First-principles data

With rVV10, we obtain for a sheet of WTaS3Se [Pm] (2L) (remark: doubtful) a work function Φ of 5.65 eV.
With PBEsol, we obtain for a sheet of TiHf2Te6 a work function Φ of 4.82 eV.